Simulation summary

Task: estimate the r2SCAN meta-GGA result for interstitial Mo in monoclinic HfO2 [P21/c] (net spin 1 μB at charge -1 and 0 μB at charge -2) (remark: such values missed their lab check).
Answer: ΔE_rel at q = -1, initial geometry q = -2 0.86 eV, S_HR in charge state -1, from the geometry of charge state -2 35, effective vibrational quantum ħΩ at charge -1 along the generalized coordinate Q between charge states -1 and -2 18 meV, ΔE_rel at q = -2, initial geometry q = -1 0.71 eV, S_HR in charge state -2, from the geometry of charge state -1 28 and effective vibrational quantum ħΩ at charge -2 along the generalized coordinate Q between charge states -1 and -2 17 meV

Q: What does HSE06 hybrid DFT give for Be_Al-Va_Al in wurtzite AlN [P6_3mc, no. 186] (net magnetization 1 μB (q = +1), 0 μB (q = 0), metastable geometry for q = 0) (remark: the same atoms are lower as another defect; such values missed their lab check)?
A: The ΔE_rel at q = +1, initial geometry q = 0 is 0.66 eV, the S_HR in charge state +1, from the geometry of charge state 0 is 10, the effective vibrational quantum ħΩ at charge +1 along the generalized coordinate Q between charge states +1 and 0 is 54 meV, the ΔE_rel at q = 0, initial geometry q = +1 is 0.82 eV, the S_HR in charge state 0, from the geometry of charge state +1 is 12 and the effective vibrational quantum ħΩ at charge 0 along the generalized coordinate Q between charge states +1 and 0 is 60 meV.

Q: What does DD-r2SCAN give for the point defect Au_Si in 4H-CSi (at a hexagonal (h) Si lattice site, total spin moment 3 μB in the 0 charge state and 2 μB in the -1 charge state) (remark: such values missed their lab check)?
A: The ΔE_rel at q = 0, initial geometry q = -1 is 0.27 eV, the S_HR in charge state 0, from the geometry of charge state -1 is 5.7, the effective vibrational quantum ħΩ at charge 0 along the generalized coordinate Q between charge states 0 and -1 is 36 meV, the ΔE_rel at q = -1, initial geometry q = 0 is 0.27 eV, the S_HR in charge state -1, from the geometry of charge state 0 is 5.6 and the effective vibrational quantum ħΩ at charge -1 along the generalized coordinate Q between charge states 0 and -1 is 37 meV.

Task: estimate the HISS result for the point defect Rh_Si in beta-N4Si3 (overall spin moment 0 μB when the defect charge is +1, 1 μB when it is 0) (remark: such values missed their lab check).
Answer: ΔE_rel at q = +1, initial geometry q = 0 0.75 eV, S_HR in charge state +1, from the geometry of charge state 0 14, effective vibrational quantum ħΩ at charge +1 along the generalized coordinate Q between charge states +1 and 0 43 meV, ΔE_rel at q = 0, initial geometry q = +1 0.80 eV, S_HR in charge state 0, from the geometry of charge state +1 15 and effective vibrational quantum ħΩ at charge 0 along the generalized coordinate Q between charge states +1 and 0 45 meV

Q: What does r2SCAN meta-GGA give for the point defect Fe_i in α-quartz O2Si (net magnetization 3 μB (q = +1), 4 μB (q = 0), metastable geometry for q = 0) (remark: such values missed their lab check)?
A: The ΔE_rel at q = +1, initial geometry q = 0 is 2.64 eV, the S_HR in charge state +1, from the geometry of charge state 0 is 67, the effective vibrational quantum ħΩ at charge +1 along the generalized coordinate Q between charge states +1 and 0 is 36 meV, the effective vibrational quantum ħΩ at charge 0 along the generalized coordinate Q between charge states +1 and 0 is 30 meV and the luminescence band width at 0 K for capture of a hole by the defect with charge 0 is 0.67 eV.

Q: What does HSE06 hybrid DFT give for Au_Si-H_i in diamond cubic Si [Fd-3m, no. 227] (overall spin moment 2 μB when the defect charge is 0, 1 μB when it is -1) (remark: the spin is unsure; such values missed their lab check)?
A: The ΔE_rel at q = 0, initial geometry q = -1 is 0.19 eV and the ΔE_rel at q = -1, initial geometry q = 0 is 0.18 eV.

Task: estimate the DD-r2SCAN result for the point defect F_i in GaInO4Zn [P2/m, no. 10] (ordered cations, spin moment of 3 μB in the +2 charge state and 2 μB in the +1 charge state, with the +1 state in a metastable geometry) (remark: the same atoms are lower as another defect; from an extrapolated curve; such values missed their lab check).
Answer: ΔE_rel at q = +2, initial geometry q = +1 1.09 eV and S_HR in charge state +2, from the geometry of charge state +1 39

Q: What does HSE06 hybrid DFT give for Si on N's site in wurtzite GaN [P63mc] (net spin 1 μB at charge +2 and 2 μB at charge +1, in a metastable form at charge +2) (remark: one charge is never the lowest (negative U); the same atoms are lower as another defect; such values missed their lab check)?
A: The ΔE_rel at q = +2, initial geometry q = +1 is 0.43 eV, the S_HR in charge state +2, from the geometry of charge state +1 is 11, the effective vibrational quantum ħΩ at charge +2 along the generalized coordinate Q between charge states +2 and +1 is 30 meV, the ΔE_rel at q = +1, initial geometry q = +2 is 0.54 eV, the S_HR in charge state +1, from the geometry of charge state +2 is 13 and the effective vibrational quantum ħΩ at charge +1 along the generalized coordinate Q between charge states +2 and +1 is 36 meV.